{"formula": "amorphous SiO₂ after drying, with 1.4 free OH/nm² and exposed, strained Si centers", "case": "C atom (bonded to H, O and 2 C) of intact adsorbed AlMe2(OiPr), coverage = 0.69/nm2", "xc": "HSE06 ΔSCF on r²SCAN+rVV10 geometries", "remark": "not checked against measurements; one small patch, and a learned potential made the glass; the surface is metastable, as it has a lower form; at best metastable, as a reacted form is lower", "core-level C 1s binding-energy shift (relative to C bonded to H, O and 2 C in gaseous AlMe2(OiPr)) [eV]": 0.94}